Formula; Symmetry; Functional; Mean atomic volume [Å³/atom]
ZrTi4N5; Immm; GFN1-xTB (tight binding); 9.3